First-principles data

| Compound | Space group | System | Theory | Remark | Average DOS within approximately ±0.2 eV of the Fermi level [states/eV per atom] |
|---|---|---|---|---|---|
| ordered BaGe$_{0.5}$Si$_{0.5}$ | - | film, in (010) orientation,, ~8 Å thick, indexed on the ordered crystal's axes, outermost Si replaced by Pb | PBEsol | - | 0.954 |
| α-Bi | - | (10$\bar{1}$1) facet, film thickness 11.3 Å | PBEsol | doubtful | 0.134 |
| NbVN$_2$ | P3m1 | (11$\bar{2}$0) facet, film thickness 9.2 Å | PBEsol | - | 0.729 |
| heazlewoodite (Ni$_3$S$_2$) | - | (0001) facet, film thickness 7.0 Å | PBEsol | - | 1.083 |
| hcp Lu | - | (11$\bar{2}$0) facet, film thickness 5.2 Å | PBEsol | - | 1.834 |
| CuGaTe2 | R-3m | (11-20) surface, 6.1 Å film | PBE | - | 0.709 |
| CuAuSn | I4/mmm | (100) facet, film thickness 8.1 Å | PBEsol | doubtful: the k-mesh, or the interpolation on it, may be too coarse | 0.324 |
| Ag | Fm$\bar{3}$m | (111) facet, film thickness 12.0 Å | PBE | - | 0.288 |
| MoGeSi | Fdd2 | (010) facet, film thickness 8.8 Å | PBEsol | - | 0.651 |
| Hg$_2$In | I4/mmm | (100) facet, film thickness 3.7 Å | PBEsol | - | 0.562 |
| NiCuAl | F$\bar{4}$3m | (110) facet, film thickness 9.9 Å | LDA | - | 0.485 |
| Cd2SSe | P4/nmm | - | LDA | - | 0.222 |